Computed values

Task: estimate the r²SCAN result for an O atom (bonded to 2 In and 1 Ga; 2.77 Å from the defect) at an O vacancy holding one H (charge +1; as H on metal; the missing O was bonded to 3 In and 1 Ga; nearest metals In at 2.2 Å, In at 2.2 Å, In at 2.2 Å, Ga at 2.3 Å and Ga at 4.0 Å) in amorphous In-Ga oxide (In:Ga = 2:1) (remark: such values missed their lab check; a learned potential made the glass).
Answer: quadrupole coupling C_Q of ¹⁷O 4.44 MHz and field-gradient asymmetry η 0.10

Task: estimate the r²SCAN result for an O atom (bonded to 3 Ga; 3.30 Å from the defect) at an O vacancy (charge +2; the missing O was bonded to 1 In and 2 Ga; nearest metals Ga at 2.2 Å, Ga at 2.4 Å, Ga at 2.8 Å, Ga at 2.8 Å and In at 2.9 Å) in amorphous In-Ga oxide (In:Ga = 1:5) (remark: such values missed their lab check; a learned potential made the glass).
Answer: quadrupole coupling C_Q of ¹⁷O 4.23 MHz and field-gradient asymmetry η 0.41

Task: estimate the LAK on r2SCAN geometries result for an O atom (bonded to 1 Ga and 2 Zn; to 1 In, 1 Ga and 2 Zn without the defect; 2.71 Å from the defect) at interstitial H (charge -1; as H on metal; nearest metals In at 1.8 Å, Zn at 2.1 Å, Ga at 2.7 Å, Zn at 3.1 Å and Ga at 3.5 Å) in a-InGaZnO (In:Ga:Zn = 3:2:1) (remark: such values missed their lab check; a learned potential made the glass; usually not the lowest form at this charge).
Answer: quadrupole coupling C_Q of ¹⁷O 4.51 MHz

Task: estimate the HSE06 on r2SCAN geometries result for an O atom (of a hydroxyl; neighbours Zn at 2.02 Å (which has 5 O), In at 2.33 Å (5 O), In at 2.33 Å (5 O); H at 0.991 Å; 0.99 Å from the defect) at interstitial H (charge -1; as a hydroxyl; nearest metals Zn at 2.5 Å, In at 2.7 Å, In at 2.8 Å, In at 3.0 Å and Zn at 3.1 Å) in amorphous In-Ga-Zn oxide (In:Ga:Zn = 2:1:2) (remark: such values missed their lab check; a learned potential made the glass; metals trap two of the electrons, and in HSE06 such forms are almost never as stable as charge +1; includes a lasting rearrangement of the glass).
Answer: quadrupole coupling C_Q of ¹⁷O -4.93 MHz and field-gradient asymmetry η 0.50

Task: estimate the LAK on r2SCAN geometries result for an O atom (neighbours In at 2.08 Å (which has 5 O), In at 2.12 Å (4 O), In at 2.38 Å (4 O); H at 2.25 Å; 2.16 Å from the defect) at an O vacancy with one H 3.5 Å away (charge -1; as H on metal; the missing O was bonded to 3 In and 1 Ga; the metals nearest to the vacant site are In at 1.6 Å, In at 1.8 Å, In at 2.2 Å, Zn at 3.5 Å and Ga at 3.6 Å) in amorphous-phase InGaZnO4 (remark: such values missed their lab check; a learned potential made the glass; metals trap two of the electrons, and in HSE06 such forms are almost never as stable as charge +1).
Answer: quadrupole coupling C_Q of ¹⁷O 4.70 MHz and field-gradient asymmetry η 0.34

Task: estimate the LAK on r2SCAN geometries result for an O atom (bonded to 2 Ga; to 3 Ga without the defect; 3.83 Å from the defect) at an O vacancy (charge +2; the missing O was bonded to 3 Ga; nearest metals Ga at 1.8 Å, Ga at 2.4 Å, Ga at 2.6 Å, Ga at 2.9 Å and Ga at 3.3 Å) in amorphous Ga-Zn mixed oxide with a molar Ga-to-Zn ratio of 5:1 (remark: such values missed their lab check; a learned potential made the glass; includes a lasting rearrangement of the glass).
Answer: quadrupole coupling C_Q of ¹⁷O 5.37 MHz

Task: estimate the LAK on r2SCAN geometries result for an O atom (bonded to 3 In and 1 Ga; to 2 In and 1 Ga without the defect; 2.85 Å from the defect) at an O vacancy holding two H (charge +2; as one H on metal and a hydroxyl; the missing O was bonded to 3 In and 1 Ga; nearest metals In at 2.0 Å, In at 2.2 Å, Ga at 2.4 Å, In at 2.8 Å and In at 3.8 Å) in amorphous In-Ga oxide (In:Ga = 1:1) (remark: such values missed their lab check; a learned potential made the glass).
Answer: quadrupole coupling C_Q of ¹⁷O 2.24 MHz

Task: estimate the HSE06 on r2SCAN geometries result for an O atom (bonded to 4 Zn; 3.48 Å from the defect) at interstitial H (charge +1; as a hydroxyl; nearest metals Zn at 2.2 Å, Zn at 2.5 Å, In at 2.7 Å, In at 2.8 Å and Zn at 2.8 Å) in amorphous In-Zn mixed oxide with a molar In-to-Zn ratio of 1:3 (remark: such values missed their lab check; a learned potential made the glass).
Answer: quadrupole coupling C_Q of ¹⁷O 1.26 MHz